Computed values

Within SevenNet-0 (machine-learned potential), monoclinic calcium scandium ruthenium oxide Ca2ScRuO6 in C2/m, No. 12 is found to have a volume of 12.3 Å³/atom. Within r²SCAN, tetragonal cadmium indium vanadium arsenide Cd2InVAs4 in I-4, No. 82 (ε_biax = -0.75% in the (001) plane) is found to have a volume of 26.2 Å³/atom. SrCaAu2Ga2 in P-3m1 (-1% uniaxial strain along [0001]) was studied in r²SCAN, where its volume equals 23.1 Å³/atom. Within GGA-PBEsol, tetragonal intermetallic W2RuPt9 in P4/mmm, No. 123 is found to have a volume of 14.9 Å³/atom. Within GGA-PBEsol, Er2Zr2O7 in C2/m is found to have a volume of 16.0 Å³/atom. SrMgZnF6 in P312 (+1% biaxial strain in the (0001) plane) was studied in r²SCAN, where its volume equals 14.0 Å³/atom. cubic intermetallic MgRuIrSn in F-43m, No. 216 was studied in MACE-MPA-0 (machine-learned potential), where its volume equals 16.0 Å³/atom. Within r²SCAN, cubic Hf2SiGe in Fm-3m, No. 225 (under an applied pressure of 12 GPa) is found to have a volume of 16.6 Å³/atom.